{"compound": "monoclinic zirconia", "system": "H in an interstitial position next to Cl on the O site (H_i–Cl_O), charge 0, at a 3-fold site of O, C1 symmetry, local vibrational mode: the 3rd highest of 3", "method": "RPBE at r2SCAN's lattice", "harmonic mode frequency ω (72-site supercell, Brillouin zone sampled at one point) [1/cm]": 879}
{"compound": "4H-silicon carbide", "system": "migration of the Sn_Si–Vac_Si pair, path: the lowest for long-range travel within one plane, charge 0", "method": "DFT-r2SCAN", "remark": "a rival form or path lies close; the supercell may bias an open shell's anisotropy; not checked against measurements", "minimum eigenvalue of ΔPij = Pij(saddle) − ⟨Pij(ground state)⟩, averaged over orientations, P being the elastic dipole tensor (positive for expansion) [eV]": 6.1, "middle principal value of the elastic dipole difference between the transition state and the orientational average of the ground state, positive for expansion [eV]": 9.8, "largest eigenvalue of ΔPij = Pij(saddle) − ⟨Pij(ground state)⟩ averaged over orientations (positive for lattice expansion) [eV]": 34.3}
{"compound": "quartz (silica)", "space_group": "P3_221, #154", "system": "F in an interstitial position next to P on the Si site (F_i–P_Si), charge +1, spin 1/2, about C1 symmetry, nucleus: P with 4 O at 1.51 to 1.53 Å, part of the defect, 6.15 Å from the atom with the most spin", "method": "r2SCAN on HSE06 geometries", "remark": "HSE06, which gave the structure, may spread the hole too far; the isotropic part lacks core polarization", "isotropic hfcc a(³¹P) [MHz]": -0.10, "axial hyperfine parameter b of phosphorus-31 (with A∥ = a + 2b) [MHz]": 0.17}
{"compound": "Mo(110) surface reaction step MoF5(s) + AlH2(s) → MoF4(s) + AlH2F(s), with (s) denoting an adsorbed surface species", "method": "RPBE//rev-vdW-DF2", "remark": "this method puts whole depositions too far uphill", "ΔE_rxn (species adsorbed separately) [eV]": -1.41}
{"compound": "bare (110) face of NiAl", "system": "surface Al atom (bonded to 6 Ni and 2 Al, and to O of the adsorbate; 0.2 Å above the adsorbate-free surface's top heavy atom) beside intact adsorbed EtCOOH, θ = 1.08 nm⁻²", "method": "RPBE ΔSCF on r2SCAN+rVV10 geometries", "remark": "its lab check passed, but had no case like this; its calibration, in a metal, may not carry over", "Al 2p3/2 core-level binding energy (CLBE, Fermi-level reference, aligned to one measured peak) [eV]": 72.96}
{"compound": "a-Al2SiO5", "system": "one He atom, min.-energy site, 1 cell, d(center–nearest atom) = 2.63 Å in pristine glass, min. contact d(He···O) = 2.65 Å", "method": "r2SCAN+rVV10", "remark": "not checked against measurements; a learned potential made the glass", "energy of solution from the gas phase (negative if energetically favourable) [eV]": -0.01, "zero-point correction to the dissolution energy [eV]": 0.03}
{"compound": "CrOBr + O⁺ + 2e⁻ channel in the electron ionization of gas-phase CrO2Br", "method": "B2GP-PLYP-D3(BJ)//ωB97X-D3(BJ)", "remark": "not checked against measurements; spin-contaminated", "minimum energy thermochemically required for the reaction at 0 K [eV]": 19.39}
{"compound": "Si-terminated bare CoSi2(111) surface (outermost trilayer Si-Co-Si)", "system": "surface Si atom (bonded to 3 Co and 3 Si, and to Cl of the adsorbate; level with the adsorbate-free surface's top heavy atom) beside reacted SiHCl3 (split into Cl2Si (on Co and Si), H (on Si) and Cl (on Co and Si)), θ = 0.91 nm⁻²", "method": "r2SCAN on r2SCAN+rVV10 geometries", "remark": "other products may be lower", "ground-state partial charge on Si from Bader analysis [e]": 0.98, "Bader charge on core-ionised Si, counting the hole's positive charge [e]": 0.00}